First-principles data

low-density a-InGaZnO4 (ρ = 5.24 g/cm³), O atom (bonded to 1 In, 2 Ga and 1 Zn at 1.85 to 2.39 Å), melt-quench model no. 2, without defects
functional: LAK on r2SCAN geometries
remark: such values missed their lab check; a learned potential made the glass; the sign means little, as η is near 1
quadrupole coupling C_Q of ¹⁷O: 4.09 MHz